Calculated properties

harmonic transition-state theory on rev-vdW-DF2 run on the reaction Al(N(CH3)2)2* → Al(N(CH3)2)* + N(CH3)2* on Al-terminated Al3Ta(110) (remark: this method missed its lab check on barriers) finished: log10 of the forward rate coefficient in s⁻¹ at 200 °C = 2.6, log10 of the forward rate coefficient in s⁻¹ at 300 °C = 4.4, log10 of the forward rate coefficient in s⁻¹ at 400 °C = 5.8, 300 °C reverse rate constant per site at unit coverages, log10(k/s⁻¹) = 9.1
ωB97M(2) with measured sublimation enthalpies and rev-vdW-DF2's formation energy of the solid run on the reaction 3 MoCl5(g) + SiCl4(g) + 19/2 H2(g) → Mo3Si(s) + 19 HCl(g) (remark: the same calculation in ωB97M-V missed its lab check) finished: heat of reaction at 298 K (ΔH) = -0.28 eV
ωB97M-V with measured sublimation enthalpies run on reaction MoOCl4(g) → Mo(s) + 2 Cl2(g) + 1/2 O2(g) (remark: this method missed its lab check) finished: heat of reaction at 298 K (ΔH) = 5.08 eV
rev-vdW-DF2 run on Ag in place of one Ni atom in the top plane of the Ni-terminated δ-Ni2Si(100) surface, axes b < a < c finished: Δz of Ag from the topmost clean-surface atoms (positive outward) = 0.45 Å, Ag off-centering distance = 0.45 Å, Ag–Si nearest-neighbour distance = 2.52 Å, Ag–Ni nearest-neighbour distance = 2.69 Å, QTAIM charge of Ag = -0.07 e, maximum host-atom displacement Δr_max = 0.17 Å
scalar-relativistic ωB97M-V run on neutral Tc atom interacting with a neutral Rh atom in vacuum, b = 0 trajectory on the lowest electronic state found, as a function of relative translational energy (remark: not checked against measurements) finished: turning-point distance for a collision energy of 1000 eV = 0.687 Å, turning-point distance for a collision energy of 3000 eV = 0.4875 Å
scalar-relativistic CCSD(T) run on neutral In atom interacting with a neutral Xe atom in vacuum, lowest state found, referenced to the free atoms (remark: not checked against measurements) finished: energy relative to the separated atoms at R = 3.25 Å = 0.100 eV, energy relative to the separated atoms at R = 3.5 Å = 0.009 eV
DFT-r2SCAN run on arsenic substituted for silicon at the (011) twin boundary in MnP-structured NiSi, on a Si site at a distance of 0.9 Å from the grain boundary plane, 1 solute atom per 0.66 nm² of boundary (remark: not checked against measurements) finished: segregation energy from substitutional solution in the NiSi bulk (negative when the solute is bound) = -0.08 eV
DFT-r2SCAN run on amorphous In-Ga-Zn-O (In:Ga:Zn = 1:3:2), O atom (of a hydroxyl; neighbours Ga at 1.96 Å (which has 5 O), Zn at 2.21 Å (5 O); H at 0.966 Å; 0.97 Å from the defect) at interstitial H (charge -1; as a hydroxyl; nearest metals Ga at 2.4 Å, Zn at 2.6 Å, In at 2.9 Å, Zn at 3.0 Å and Zn at 3.0 Å) (remark: such values missed their lab check; a learned potential made the glass; metals trap two of the electrons, and in HSE06 such forms are almost never as stable as charge +1; includes a lasting rearrangement of the glass; the sign means little, as η is near 1) finished: electric quadrupole coupling constant C_Q of the O-17 nucleus = -7.16 MHz, EFG tensor asymmetry = 0.98
optB88-vdW//rev-vdW-DF2 run on Si2H6(a) + F(a) → SiH3SiH2(a) + HF(a) on C54 TiSi2(111) (Si-terminated) (remark: the same calculation in rev-vdW-DF2 missed its lab check) finished: E_a relative to separately adsorbed reactants = 1.71 eV
rev-vdW-DF2 run on SiI2OC(CH3)(CHC(CH3)(O)) adsorbed on the silicon-terminated (011) surface of PtSi (indexed with b < a < c) (remark: this method missed its lab check) finished: E_form relative to CH4, H2O, SiH4, HI and H2 gases = 0.23 eV
r2SCAN ΔSCF on r2SCAN+rVV10 geometries run on α-cristobalite SiO2(101) surface with 4.9 single silanol groups per nm², C atom (in C4H10AlO4; bonded to 2 H, O and Al) of the adsorbed product of the step O-AlMe(OiPr)* + O3 → O-Al(OiPr)(CH2-OOOH)* (earlier: AlMe2(OiPr) monomer binds at O-H and loses Me as CH4), areal coverage of 0.61 per square nanometer (remark: not checked against measurements; the product may have lower forms) finished: C 1s photoelectron binding-energy shift ΔE_b, taking C bonded to 3 H and Al in gaseous Me2Al(O-i-Pr) as zero = 1.49 eV, initial-state part of the C 1s shift (relative to C bonded to 3 H and Al in gaseous AlMe2(OiPr)) = 2.24 eV, final-state (screening) part of the C 1s shift (relative to C bonded to 3 H and Al in gaseous AlMe2(OiPr)) = -0.75 eV
ωB97M-V/SMD//B3LYP-D4 run on the aqueous cleavage of the Ge-H bond of GeH(SiH3)(OH)-H (a cluster model of SiGe) by OH⁻, 3 further explicit waters, etchant at 1 mol/L, an alternative to the lowest path found, associative path (remark: this method missed its lab check; ωB97M-V's barriers for Ge and SiGe are far above those from measured etch rates) finished: free energy of activation ΔG_act (25 °C, max. rise from reactants or any prior minimum) = 109.2 kJ mol⁻¹
DFT-r2SCAN run on polar orthorhombic (Pca21) ZrO2 with Mg on 9.38% of the cation sites and compensating vacancies on 4.69% of the O sites, stress-free, one quasi-random Zr29Mg3O61 cell, uniform polarization reversal through the tetragonal structure (remark: not checked against measurements; a more distorted form of the stress-free polar phase is lower; probably an upper bound) finished: ferroelectric switching barrier = 18.6 meV per formula unit
a collision-limit estimate on ωB97M(2)//PBE0-D3(BJ) run on gas-phase reaction Bi(SiH3)Cl2 → BiCl2 + SiH3 (remark: not checked against measurements) finished: log10 of an upper bound on the high-pressure rate constant in s⁻¹ at 200 °C = -4.3, log10 of an upper bound on the high-pressure rate constant in s⁻¹ at 300 °C = -0.4, log10 of an upper bound on the high-pressure rate constant in s⁻¹ at 400 °C = 2.3
DFT-r2SCAN run on baddeleyite-type hafnia, Ti_i defect, overall spin moment 0 μB when the defect charge is +2, 1 μB when it is +1 (remark: the spin is unsure) finished: total mass-weighted distortion ΔQ (+2/+1) = 1.89 amu^½ Å, ΔR_max between charge states +2 and +1 = 0.14 Å
r2SCAN+rVV10//rev-vdW-DF2 run on reaction Rh(C2H4)(Cp)* → Rh(Cp)* + C2H4* on Si-terminated MnP-type RhSi(011) (axes b < a < c) (remark: this method puts whole depositions too far uphill) finished: energy of reaction with all species adsorbed separately = -0.73 eV
r2SCAN on r2SCAN+rVV10 geometries run on bare RuAl(110) surface, N atom (bonded to 2 C and Si, and to Ru of the surface; one of 2 alike) of intact adsorbed SiH(NMe2)3, areal coverage of 1.00 per square nanometer (remark: at best metastable, as a reacted form is lower) finished: Bader effective charge of nitrogen in the ground state = -1.44 e
HISS run on missing O atom near the interface of amorphous SiO2 with amorphous InGaZnO4, atomistic model 2, 1.2 Å into the amorphous InGaZnO4 from interface 1, total charge +2, reaction: H in the O vacancy + H on a nearby anion → the vacancy + H2 (remark: one path at one site in one model; the reactants have a lower arrangement; not checked against measurements) finished: E_a,fwd = 1.06 eV, reaction energy = 0.87 eV
r2SCAN+rVV10 run on Sc-substituted wurtzite AlN (25% cation-site substitution), (0001) layer biaxially strained by -2%, one Al36Sc12N48 quasirandom cell, no configurational averaging finished: mass density = 3.437 g/cm³, effective polar phonon frequency perpendicular to c = 649 1/cm, effective frequency of polar phonons polarized along c = 559 1/cm
rev-vdW-DF2 run on W((CH3)3CN)2(N(CH3)2) adsorbed on W(110) finished: sum of net atomic Bader charges over the adsorbate = -0.77 e, adsorption-induced work function change at a coverage of one adsorbate per 1.78 nm² = -1.03 eV, highest unscaled harmonic adsorbate frequency ω_max = 3022 1/cm
ωB97M(2)//PBE0-D3(BJ) run on gas-phase reaction Ti(OiPr)4 + H2O → Ti(OH)(OiPr)3 + iPrOH (remark: not checked against measurements) finished: 298 K reaction enthalpy = 18.5 kJ mol⁻¹
DFT-HSE06 run on corundum (aluminum oxide), O_i–O_i pair, charge -1, spin 1/2, about C1 symmetry, nucleus: O with 4 Al at 1.81 to 2.03 Å, 4.05 Å from the atom with the most spin (remark: this charge is never the stable one) finished: p-projected spin magnetization within the atom's PAW sphere = 0.030 electrons
r2SCAN+rVV10 run on amorphous carbon-doped silicon oxide (SiCOH) with a methyl/Si molar ratio of one third (represented by Si30C10O55H30), one HCl molecule, static geometry at the minimum-energy site of one simulation cell, centre 2.93 Å from the closest atom of the guest-free glass, closest contact H···O = 1.93 Å (remark: the glass is a bond-switching model) finished: harmonic wavenumber ν̃ of the highest-frequency guest mode in a rigid glass matrix = 2700 1/cm, 2nd largest harmonic wavenumber of the guest species with the host immobilized = 460 1/cm, 3rd highest harmonic frequency from the guest-only partial Hessian = 400 1/cm, 4th highest harmonic frequency from the guest-only partial Hessian = 100 1/cm, 5th highest harmonic frequency from the guest-only partial Hessian = 70 1/cm, 6th highest harmonic frequency from the guest-only partial Hessian = 50 1/cm
PBE0-D3(BJ) run on gas-phase reaction SiF3(NHEt) → SiHF3 + HN=CHMe (remark: not checked against measurements) finished: enthalpy of activation at 298 K (one step) = 295.3 kJ mol⁻¹, one-step activation entropy at 298 K and 1 bar = -11 J/(mol K)